Simulation summary

Task: estimate the r2SCAN with a full core hole result for an O atom (neighbours In at 2.08 Å (which has 6 O), In at 2.12 Å (5 O), In at 2.22 Å (6 O)) in low-density amorphous InGaZnO4 (5.53 g/cm³) (quenched, defect-free, sample ID 5, 1 eV broadening applied, energy calibrant: measured ZnO peak) (remark: such values missed their lab check; a learned potential made the glass).
Answer: X-ray absorption onset E_onset at the O K edge (0.25 Mb criterion) 531.18 eV, center of mass of the O K-edge XAS spectrum between 528 and 548 eV 538.21 eV, location of the 1st of 3 maxima in the O K-edge absorption cross-section 532.8 eV, E_peak (O K-edge XAS, 2nd of 3 peaks) 540.5 eV and energy of the 3rd of 3 absorption maxima at the oxygen K edge 544.5 eV

Task: estimate the r2SCAN with a full core hole result for an O atom (neighbours Ga at 1.81 Å (which has 4 O), Zn at 1.90 Å (4 O), Zn at 1.95 Å (5 O)) in amorphous gallium-zinc oxide (1:2 Ga:Zn) (quenched, defect-free, sample ID 2, 1 eV broadening applied, energy calibrant: measured ZnO peak) (remark: such values missed their lab check; a learned potential made the glass).
Answer: X-ray absorption onset E_onset at the O K edge (0.25 Mb criterion) 532.24 eV, center of mass of the O K-edge XAS spectrum between 528 and 548 eV 538.57 eV, location of the 1st of 2 maxima in the O K-edge absorption cross-section 534.6 eV and E_peak (O K-edge XAS, 2nd of 2 peaks) 537.4 eV

Q: What does LAK with a full core hole on r2SCAN geometries give for an O atom (neighbours Ga at 1.87 Å (which has 4 O), Ga at 1.87 Å (4 O), Ga at 2.07 Å (3 O); 3.14 Å from the defect) at an O vacancy (charge 0; the missing O was bonded to 3 Ga; nearest metals Ga at 1.4 Å, Ga at 1.5 Å, Ga at 2.8 Å, Ga at 3.4 Å and Ga at 3.6 Å) in amorphous gallium-zinc oxide (2:1 Ga:Zn) (broadening of 1 eV, energy axis shifted so the ZnO peak matches experiment) (remark: such values missed their lab check; a learned potential made the glass; includes a lasting rearrangement of the glass)?
A: The X-ray absorption onset E_onset at the O K edge (0.25 Mb criterion) is 532.37 eV, the center of mass of the O K-edge XAS spectrum between 528 and 548 eV is 538.33 eV and the energy of the sole O K-edge XANES peak is 534.0 eV.

Q: What does r2SCAN with a full core hole give for an O atom (neighbours Ga at 1.87 Å (which has 4 O), Ga at 1.87 Å (4 O), Ga at 1.92 Å (4 O)) in amorphous gallium-zinc oxide (5:1 Ga:Zn) (quenched, defect-free, sample ID 8, 1 eV broadening applied, energy calibrant: measured ZnO peak) (remark: such values missed their lab check; a learned potential made the glass)?
A: The X-ray absorption onset E_onset at the O K edge (0.25 Mb criterion) is 533.57 eV, the center of mass of the O K-edge XAS spectrum between 528 and 548 eV is 538.53 eV and the energy of the sole O K-edge XANES peak is 535.3 eV.

Q: What does r2SCAN with a full core hole give for an O atom (of a hydroxyl; neighbours Ga at 2.08 Å (which has 5 O), In at 2.18 Å (5 O), In at 2.38 Å (6 O); H at 0.989 Å; 0.99 Å from the defect) at interstitial H (charge +1; as a hydroxyl; nearest metals Ga at 2.4 Å, Zn at 2.5 Å, In at 2.6 Å, In at 2.8 Å and Zn at 3.4 Å) in amorphous 1:4:1 indium-gallium-zinc oxide (broadening of 1 eV, energy axis shifted so the ZnO peak matches experiment) (remark: such values missed their lab check; a learned potential made the glass)?
A: The X-ray absorption onset E_onset at the O K edge (0.25 Mb criterion) is 533.77 eV, the center of mass of the O K-edge XAS spectrum between 528 and 548 eV is 539.29 eV, the location of the 1st of 3 maxima in the O K-edge absorption cross-section is 536.3 eV, the E_peak (O K-edge XAS, 2nd of 3 peaks) is 537.9 eV and the energy of the 3rd of 3 absorption maxima at the oxygen K edge is 539.6 eV.